First-principles data

| Crystal | Space group | Case | Functional | Remark | Magnetic moment [μB per atom] |
|---|---|---|---|---|---|
| IrPt4Ag3 | P3m1 | +1% biaxial strain in the (0001) plane | r2SCAN | doubtful | 0.19 |
| Mn1 Sb1 Sr1 Zn1 | P4/nmm, No. 129 | - | AM05 | not the ground state | 0.52 |
| Co3 Cr2 | I4/mmm, No. 139 | - | r2SCAN | doubtful | 0.50 |
| Ca1 Ge4 La1 Mn4 | P4/mmm, No. 123 | - | HSE03 | - | 1.65 |
| Fe1 Ge1 Sc1 | I4/mmm, No. 139 | in the ferromagnetic phase | AM05 | - | 0.00 |
| Ga2 Mn2 Sm1 | I4/mmm, No. 139 | - | HISS | not the ground state | 2.57 |
| AmBr2 (americium(II) bromide) | P21/c, No. 14 | - | WC | - | 2.33 |
| 1T-vanadium(IV) telluride | P-3m1, No. 164 | -1.5% (0001) biaxial strain | MS0 | - | 0.46 |
| B1 Ge2 Mn6 | P-62m, No. 189 | +0.5% strain applied along the [11-20] axis | PBEsol | - | 0.79 |
| Gd2Si2O7 (gadolinium disilicate) | C2/m, No. 12 | - | HSE06 | - | 1.27 |
| Cd1 Fe2 Ti1 | P4/mmm, No. 123 | - | MS1 | doubtful | 0.79 |
| Fe3 Mn2 Pt3 | R3m, No. 160 | at 9 GPa | r2SCAN | - | 0.00 |
| Ac1 Br1 Fe1 O6 | P312, No. 149 | with the lattice vectors of AcFeO6I | rSCAN | doubtful | 0.33 |
| Mg1 Mn4 S3 Se2 | R3m, No. 160 | - | PBEsol | not the ground state | 1.97 |
| Co7 Rh1 | P-6m2, No. 187 | (11-20) in-plane biaxial strain of +2.4%, no out-of-plane cell relaxation | r2SCAN | - | 1.72 |
| SrMnAs | P4/nmm | at 4.5 GPa | PBEsol | - | 0.65 |